DFT results

Task: estimate the r2SCAN meta-GGA result for Ag1 P1 S4 Zn1 (space group I-4, No. 82).
Answer: elastic constant (C11) 58.0 GPa, elastic constant (C12) 23.4 GPa, elastic constant (C13) 37.6 GPa, elastic constant (C33) 59.0 GPa, elastic constant (C44) 21.8 GPa and elastic constant (C66) 19.0 GPa

Q: What does r2SCAN+rVV10 give for Bi3SbSe3 (space group P21/m)?
A: The elastic constant (C44) is 10.1 GPa, the elastic constant (C55) is 5.7 GPa, the elastic constant (C66) is 31.9 GPa, the elastic constant (C15) is 6.0 GPa, the elastic constant (C25) is 2.0 GPa and the elastic constant (C35) is 4.1 GPa.

Task: estimate the r2SCAN+U result for BaTi8O16 (space group P-1).
Answer: elastic constant (C45) -0.3 GPa, elastic constant (C46) -0.5 GPa and elastic constant (C56) -7.3 GPa

Q: What does r2SCAN+rVV10 give for NaBC6H3F5 (space group P21, No. 4)?
A: The elastic constant (C44) is 6.7 GPa, the elastic constant (C55) is 9.8 GPa, the elastic constant (C66) is 4.6 GPa, the elastic constant (C15) is 7.8 GPa, the elastic constant (C25) is 2.0 GPa and the elastic constant (C35) is 6.7 GPa.

Task: estimate the r2SCAN meta-GGA result for Ge1 N4 Si1 Zn2 (space group P21, No. 4).
Answer: elastic constant (C44) 106 GPa, elastic constant (C55) 119 GPa, elastic constant (C66) 93.1 GPa, elastic constant (C15) -0.9 GPa, elastic constant (C25) -2.9 GPa and elastic constant (C35) -1.1 GPa

Task: estimate the r2SCAN meta-GGA result for B4 Co3 Cr3 (space group Amm2, No. 38).
Answer: elastic constant (C44) 177 GPa, elastic constant (C55) 210 GPa and elastic constant (C66) 228 GPa

Q: What does r2SCAN meta-GGA give for Bi1 Ga2 In9 (space group P4/mmm, No. 123) (remark: elastically unstable)?
A: The elastic constant (C11) is 39.6 GPa, the elastic constant (C12) is 49.9 GPa, the elastic constant (C13) is 38.5 GPa, the elastic constant (C33) is 47.4 GPa, the elastic constant (C44) is 4.2 GPa and the elastic constant (C66) is 3.8 GPa.

Q: What does r2SCAN meta-GGA give for Ag1 Al1 S4 Sn1 (space group Imma, No. 74)?
A: The elastic constant (C44) is 44.8 GPa, the elastic constant (C55) is 43.5 GPa and the elastic constant (C66) is 16.3 GPa.